Q: What does LDA give for a neutral native C interstitial in rhombohedral TiVC<sub>2</sub> [R-3m, No. 166] (28-atom simulation cell)?
A: The near-Fermi-level density of states (DOS, window half-width ≈ 0.4 eV) is 0.357 states/eV per atom.

Q: What does PBE give for a neutral native N interstitial in trigonal Ga<sub>3</sub>AlN<sub>3</sub>As [P3m1, No. 156] (48-atom simulation cell)?
A: The near-Fermi-level density of states (DOS, window half-width ≈ 0.4 eV) is 0.116 states/eV per atom.

Q: What does PBE give for hexagonal CaNi<sub>4</sub>PbSi<sub>2</sub> [P-6m2, No. 187]?
A: The near-Fermi-level density of states (DOS, window half-width ≈ 0.4 eV) is 0.591 states/eV per atom.

Q: What does PBEsol give for As incorporated on the Sn sublattice (next to 4 Au and 2 Cu) in orthorhombic Au<sub>2</sub>CuSn<sub>3</sub> [Cmc2<sub>1</sub>, No. 36] (with 8.33% arsenic)?
A: The near-Fermi-level density of states (DOS, window half-width ≈ 0.4 eV) is 0.377 states/eV per atom.

Q: What does rev-vdW-DF2 give for a neutral vacancy in fcc silver (27-atom simulation cell) (remark: doubtful)?
A: The near-Fermi-level density of states (DOS, window half-width ≈ 0.4 eV) is 0.335 states/eV per atom.

Task: estimate the PBE result for vanadium incorporated on the Ti sublattice in rhombohedral ZrTiN<sub>2</sub> [R-3m, No. 166] (with 14.3% vanadium).
Answer: near-Fermi-level density of states (DOS, window half-width ≈ 0.4 eV) 0.412 states/eV per atom

Task: estimate the optB86b-vdW result for NaCl-type tin monophosphide.
Answer: near-Fermi-level density of states (DOS, window half-width ≈ 0.4 eV) 0.340 states/eV per atom

Q: What does r2SCAN+D3(BJ) give for As incorporated on the Se sublattice in trigonal NbWS<sub>3</sub>Se [P3m1, No. 156] (with 11.1% arsenic) (remark: doubtful)?
A: The near-Fermi-level density of states (DOS, window half-width ≈ 0.4 eV) is 0.435 states/eV per atom.

Task: estimate the PBE result for Pd3Ni3GeSi2 [P3].
Answer: near-Fermi-level density of states (DOS, window half-width ≈ 0.4 eV) 0.273 states/eV per atom

Q: What does PBE+D3(BJ) give for hexagonal TaWS<sub>2</sub>Se<sub>2</sub> [P-6m2, No. 187] (remark: doubtful)?
A: The near-Fermi-level density of states (DOS, window half-width ≈ 0.4 eV) is 0.387 states/eV per atom.

Task: estimate the revPBE result for Cu substituting for Ni in IrNiAs [P4/nmm] (25% Cu) (remark: doubtful: the average over energy may be far from the value at the Fermi level itself, and can even change the other way).
Answer: near-Fermi-level density of states (DOS, window half-width ≈ 0.4 eV) 0.351 states/eV per atom

Q: What does PBE give for Sn2Si4C3Ge3 [P3m1]?
A: The near-Fermi-level density of states (DOS, window half-width ≈ 0.4 eV) is 0.113 states/eV per atom.